| formula | symmetry | system | functional | combined contribution of all boron atoms to the net spin magnetisation [electrons] | combined contribution of all nitrogen atoms to the net spin magnetisation [electrons] | combined contribution of all titanium atoms to the net spin magnetisation [electrons] |
|---|---|---|---|---|---|---|
| BN | F-43m | Ti on B's site, charge -1, spin 1, about Td symmetry | DD-PBE0 on HSE06 geometries | 0.18 | 0.25 | 1.57 |